- Au2AgSn2 (space group P-3m1): r²SCAN electronic density of states near the Fermi level (within about 0.2 eV) 0.327 states/eV per atom, isotropically averaged Drude plasma energy 6.682 eV, Drude ħω_p (ab-plane component) 6.207 eV, Drude ħω_p (c-axis component) 7.543 eV, orientation-averaged ρλ product 12.79 10⁻¹⁶ Ω m², in-plane ρ$_0$ × λ (⊥ c) 13.82 10⁻¹⁶ Ω m²
- Ga1 In2 Zr1 (space group I4/mmm), at 1.5 gigapascals: LDA electronic density of states near the Fermi level (within about 0.2 eV) 0.287 states/eV per atom, mean magnitude of the group velocity on the Fermi surface 7.409 10⁵ m/s
- Hg1 Ni4 Sb1 (space group C2/m): LDA electronic density of states near the Fermi level (within about 0.2 eV) 0.712 states/eV per atom
- Au1 Ni4 Ti1 (space group F$\bar{4}$3m): r²SCAN electronic density of states near the Fermi level (within about 0.2 eV) 0.611 states/eV per atom